First-principles data

Calculations on monoclinic Bi4HgS7 in #8 with r2SCAN+rVV10 yield an electron density of states mass of 0.46 m_e, an effective density of conduction states at 300 K of 7.8e+18 per cm³, a distance to the next conduction band of 0.39 eV, a hole mass of 0.58 m_e, a hole density of states mass of 0.87 m_e and an effective density of valence states at 300 K of 2.1e+19 per cm³. With r2SCAN+rVV10, we obtain for cubic K6EuBr8 in #225 an electron density of states mass of 0.26 m_e, an effective density of conduction states at 300 K of 3.4e+18 per cm³, a distance to the next conduction band of its spin of 0.63 eV, a distance to the conduction bottom of the other spin of 0.06 eV, a hole density of states mass of 38 m_e and an effective density of valence states at 300 K of 5.9e+21 per cm³. Calculations on orthorhombic YMgAlS4 in #74 with r2SCAN yield an electron density of states mass of 0.36 m_e, an effective density of conduction states at 300 K of 5.5e+18 per cm³, a distance to the next conduction band of 1.24 eV, a hole mass of 1.3 m_e, a hole density of states mass of 2.0 m_e and an effective density of valence states at 300 K of 7.1e+19 per cm³. With r2SCAN+rVV10, we obtain for monoclinic RbNaAuAs in #11 an electron density of states mass of 0.33 m_e, an effective density of conduction states at 300 K of 4.7e+18 per cm³, a distance to the next conduction band of 0.89 eV, a hole mass of 1.1 m_e, a hole density of states mass of 1.4 m_e and an effective density of valence states at 300 K of 4.2e+19 per cm³. Calculations on YInSe3 in R3m with r2SCAN+rVV10 yield an electron density of states mass of 0.20 m_e, an effective density of conduction states at 300 K of 2.3e+18 per cm³, a distance to the next conduction band of 2.45 eV, a hole mass of 1.1 m_e, a hole density of states mass of 2.3 m_e and an effective density of valence states at 300 K of 8.5e+19 per cm³. Calculations on monoclinic CaCoO3 in #11 with r2SCAN+U yield an electron density of states mass of 11 m_e, an effective density of conduction states at 300 K of 9.2e+20 per cm³, a distance to the next conduction band of its spin of 0.02 eV, a hole mass of 5.7 m_e, a hole density of states mass of 16 m_e and an effective density of valence states at 300 K of 1.6e+21 per cm³. Calculations on 6H-B Ba3NiSb2O9 with r2SCAN+U yield an electron density of states mass of 0.35 m_e, an effective density of conduction states at 300 K of 5.2e+18 per cm³, a distance to the next conduction band of its spin of 0.31 eV, a hole mass of 2.7 m_e, a hole density of states mass of 5.5 m_e and an effective density of valence states at 300 K of 3.3e+20 per cm³. Calculations on BaZrSeS2 in P4/mmm with r2SCAN+rVV10 yield an electron density of states mass of 0.79 m_e, an effective density of conduction states at 300 K of 1.8e+19 per cm³, a distance to the next conduction band of 0.00 eV, a hole mass of 0.83 m_e, a hole density of states mass of 1.6 m_e and an effective density of valence states at 300 K of 5.3e+19 per cm³. Calculations on cubic Tl2NiInF6 in #225 with r2SCAN+U yield an electron density of states mass of 1.6 m_e, an effective density of conduction states at 300 K of 5e+19 per cm³, a distance to the next conduction band of its spin of 1.37 eV, a distance to the conduction bottom of the other spin of 0.92 eV, a hole mass of 1.3 m_e and a hole density of states mass of 3.4 m_e. With r2SCAN, we obtain for monoclinic MnGe13Si17P in #6 an electron density of states mass of 0.51 m_e, an effective density of conduction states at 300 K of 9.1e+18 per cm³, a distance to the next conduction band of its spin of 0.66 eV, a hole mass of 0.39 m_e, a hole density of states mass of 0.69 m_e and an effective density of valence states at 300 K of 1.4e+19 per cm³. Calculations on InGaIrO6 in P-31c with r2SCAN yield an electron density of states mass of 8.2 m_e, an effective density of conduction states at 300 K of 5.9e+20 per cm³, a distance to the next conduction band of its spin of 0.00 eV, a hole mass of 2.6 m_e, a hole density of states mass of 3.9 m_e and an effective density of valence states at 300 K of 1.9e+20 per cm³. Calculations on triclinic C13H12HgN8 in #2 with r2SCAN+rVV10 yield an electron density of states mass of 9.1 m_e, an effective density of conduction states at 300 K of 6.9e+20 per cm³, a distance to the next conduction band of 0.00 eV, a hole mass of 16 m_e, a hole density of states mass of 11 m_e and an effective density of valence states at 300 K of 9.3e+20 per cm³. With r2SCAN+rVV10, we obtain for monoclinic Ta(NH3)3F5 in #14 an electron density of states mass of 10 m_e, an effective density of conduction states at 300 K of 8.3e+20 per cm³, a distance to the next conduction band of 0.00 eV, a hole mass of 10 m_e, a hole density of states mass of 13 m_e and an effective density of valence states at 300 K of 1.2e+21 per cm³. Calculations on C12H14BrCuN2 in P-1 with r2SCAN+rVV10 yield an electron density of states mass of 4.6 m_e, an effective density of conduction states at 300 K of 2.5e+20 per cm³, a distance to the next conduction band of 0.23 eV, a hole density of states mass of 20 m_e, an effective density of valence states at 300 K of 2.2e+21 per cm³ and a distance to the next valence band of 0.00 eV. Calculations on monoclinic CsNa(ClO3)2 in #15 with r2SCAN yield an electron density of states mass of 2.0 m_e, an effective density of conduction states at 300 K of 7.2e+19 per cm³, a distance to the next conduction band of 0.19 eV, a hole mass of 14 m_e, a hole density of states mass of 12 m_e and an effective density of valence states at 300 K of 9.9e+20 per cm³. Calculations on PbNi2F6 in P-31m with r2SCAN+U yield an electron density of states mass of 13 m_e, an effective density of conduction states at 300 K of 1.2e+21 per cm³, a distance to the next conduction band of its spin of 0.00 eV, a hole mass of 2.1 m_e, a hole density of states mass of 3.2 m_e and an effective density of valence states at 300 K of 1.4e+20 per cm³. With r2SCAN, we obtain for monoclinic NaSrAmWO6 in #8 an electron density of states mass of 9.0 m_e, an effective density of conduction states at 300 K of 6.7e+20 per cm³, a distance to the next conduction band of its spin of 1.57 eV, a distance to the conduction bottom of the other spin of 1.62 eV, a hole mass of 7.6 m_e and a hole density of states mass of 6.5 m_e. Calculations on Cs2AgBiBr6 double perovskite with r2SCAN+rVV10 yield an electron density of states mass of 0.75 m_e, an effective density of conduction states at 300 K of 1.6e+19 per cm³, a distance to the next conduction band of 2.06 eV, a hole mass of 0.41 m_e, a hole density of states mass of 1.1 m_e and an effective density of valence states at 300 K of 2.8e+19 per cm³. With r2SCAN+rVV10, we obtain for monoclinic K2La2PaSe6 in #12 an electron density of states mass of 5.1 m_e, an effective density of conduction states at 300 K of 2.9e+20 per cm³, a distance to the next conduction band of its spin of 0.00 eV, a distance to the conduction bottom of the other spin of 0.11 eV, a hole density of states mass of 13 m_e and an effective density of valence states at 300 K of 1.2e+21 per cm³. Calculations on Sc2BrCl2 in C2/m with r2SCAN+rVV10 yield an electron density of states mass of 3.6 m_e, an effective density of conduction states at 300 K of 1.7e+20 per cm³, a distance to the next conduction band of 0.13 eV, a hole mass of 4.6 m_e, a hole density of states mass of 4.9 m_e and an effective density of valence states at 300 K of 2.8e+20 per cm³. Calculations on tetragonal AgCd2InSe4 in #121 with r2SCAN+rVV10 yield an electron density of states mass of 0.082 m_e, an effective density of conduction states at 300 K of 5.9e+17 per cm³, a distance to the next conduction band of 2.27 eV, a hole mass of 0.68 m_e, a hole density of states mass of 0.81 m_e and an effective density of valence states at 300 K of 1.8e+19 per cm³. With r2SCAN, we obtain for monoclinic Ag2HgRuF8 in #10 an electron density of states mass of 27 m_e, an effective density of conduction states at 300 K of 3.5e+21 per cm³, a distance to the next conduction band of its spin of 0.05 eV, a hole mass of 20 m_e, a hole density of states mass of 13 m_e and an effective density of valence states at 300 K of 1.2e+21 per cm³. Calculations on monoclinic CsCeAgSe3 in #11 with r2SCAN+rVV10 yield an electron density of states mass of 32 m_e, an effective density of conduction states at 300 K of 4.6e+21 per cm³, a distance to the next conduction band of 0.00 eV, a hole mass of 1.6 m_e, a hole density of states mass of 4.6 m_e and an effective density of valence states at 300 K of 2.5e+20 per cm³. Calculations on rhombohedral TlSrTeI in #160 with r2SCAN+rVV10 yield an electron density of states mass of 4.5 m_e, an effective density of conduction states at 300 K of 2.4e+20 per cm³, a distance to the next conduction band of 0.32 eV, a hole mass of 0.81 m_e, a hole density of states mass of 0.87 m_e and an effective density of valence states at 300 K of 2e+19 per cm³. With r2SCAN+rVV10, we obtain for monoclinic C16H18N2O3 in #4 an electron density of states mass of 2.5 m_e, an effective density of conduction states at 300 K of 9.7e+19 per cm³, a distance to the next conduction band of 0.08 eV, a hole mass of 15 m_e, a hole density of states mass of 9.8 m_e and an effective density of valence states at 300 K of 7.7e+20 per cm³. Calculations on triclinic C12H19Cl3N2O in #1 with r2SCAN+rVV10 yield an electron density of states mass of 11 m_e, an effective density of conduction states at 300 K of 9.4e+20 per cm³, a distance to the next conduction band of 0.09 eV, a hole mass of 10 m_e, a hole density of states mass of 6.6 m_e and an effective density of valence states at 300 K of 4.2e+20 per cm³. With r2SCAN+rVV10, we obtain for rhombohedral Sc7CBr12 in #146 an electron density of states mass of 6.2 m_e, an effective density of conduction states at 300 K of 3.9e+20 per cm³, a distance to the next conduction band of its spin of 0.00 eV, a hole mass of 9.4 m_e, a hole density of states mass of 4.9 m_e and an effective density of valence states at 300 K of 2.8e+20 per cm³. With r2SCAN+U, we obtain for rhombohedral RbLi2CeBr6 in #148 an electron density of states mass of 28 m_e, an effective density of conduction states at 300 K of 3.6e+21 per cm³, a distance to the next conduction band of its spin of 0.00 eV, a distance to the conduction bottom of the other spin of 0.85 eV, a hole density of states mass of 22 m_e and an effective density of valence states at 300 K of 2.7e+21 per cm³. With r2SCAN, we obtain for orthorhombic Sr3MoN4 in #31 an electron density of states mass of 2.2 m_e, an effective density of conduction states at 300 K of 8.3e+19 per cm³, a distance to the next conduction band of 0.09 eV, a hole mass of 2.8 m_e, a hole density of states mass of 2.7 m_e and an effective density of valence states at 300 K of 1.1e+20 per cm³. Calculations on orthorhombic TlCrMo2O8 in #62 with r2SCAN+U yield an electron density of states mass of 10 m_e, an effective density of conduction states at 300 K of 8e+20 per cm³, a distance to the next conduction band of its spin of 0.00 eV, a hole mass of 41 m_e, a hole density of states mass of 16 m_e and an effective density of valence states at 300 K of 1.6e+21 per cm³. Calculations on Li3CaCrN3 in R-3 with r2SCAN yield an electron density of states mass of 7.5 m_e, an effective density of conduction states at 300 K of 5.1e+20 per cm³, a distance to the next conduction band of its spin of 0.08 eV, a hole mass of 11 m_e, a hole density of states mass of 20 m_e and an effective density of valence states at 300 K of 2.3e+21 per cm³. With r2SCAN+rVV10, we obtain for Cs2Bi2PaS6 in C2/m an electron density of states mass of 2.0 m_e, an effective density of conduction states at 300 K of 7.3e+19 per cm³, a distance to the next conduction band of its spin of 0.12 eV, a distance to the conduction bottom of the other spin of 0.03 eV, a hole density of states mass of 18 m_e and an effective density of valence states at 300 K of 1.9e+21 per cm³.